With r2SCAN+rVV10, we obtain for monoclinic TiZn2Te4 (space group No. 8) an atomic volume of 28 Å³/atom.
Calculations on monoclinic V2SrO4Se2 (space group No. 4) with r2SCAN yield an atomic volume of 17 Å³/atom.